First-principles data

Al(CH3)2Cl adsorbed on Mo(110) by rev-vdW-DF2 (remark: some starts fell apart, so it may be short-lived) → shortest interfacial Al–Mo bond, adsorbate Al to surface Mo 2.72 Å, shortest interfacial Cl–Mo bond, adsorbate Cl to surface Mo 2.59 Å, length of the Al–C bond in the adsorbed state 1.99 Å, length of the Al–Cl bond in the adsorbed state 2.33 Å